Calculated properties

compound & case & theory & remark & energy of the initial state relative to the neutral site alone and NH3 in the gas [eV] & energy of the transition state relative to the neutral site alone and NH3 in the gas [eV] & energy of the final state relative to the neutral site alone and NH3 in the gas [eV] \\
\hline
normal Si-O bond in the near-interface region of SiO2 on the polar faces of 4H-SiC (interface model 3) & 0.2 Å into the amorphous SiO2 from interface 1, the Si face, (0001), of 4H-SiC against SiO2, total charge 0, reaction: Si-O + NH3 → Si-NH2 + H-O & HSE06 hybrid DFT & one path at one site in one model; the bonds that change differ from those named; not checked against measurements & -0.29 & 1.79 & 0.72 \\